Calculated properties

crystal, symmetry, system, method, remark, result
AlGa₄N₄As, I4̄m2, -, HSE06, -, bulk modulus 159 GPa
1T-TaSe₂, P3̄m1, under uniaxial strain of -1% in the [11̄00] direction, HSE06+D3(BJ), without LO-TO splitting, top optical phonon 290 cm⁻¹